Calculated properties

- (112̄0) GeMgN₂ surface (#156), 9.6 Å thick layer: HSE06@PBE ionization potential 5.7 eV
- (100) AuPS₄ surface (#82), 6.6 Å thick layer: PBE ionization potential 6.2 eV
- CdTe (cadmium telluride), (101̄0) slab, thickness ~12 Å, Se replacing the outermost Te atoms: revTPSS ionization potential 5.5 eV
- BiSbSnTe₄, two-dimensional (2D) nanosheet: LDA ionization potential 5.3 eV